First-principles data

Formula  Case  Functional  Bader charge of As (ground state) [e]  Change in the Bader charge of As (from the perfect crystal) [e]
cubic GaAs  Zr dopant on a Ga site, charge +1, atom: As with 4 Ga at 2.45 to 2.46 Å, 4.7 Å from the defect  r2SCAN  -0.66  0.01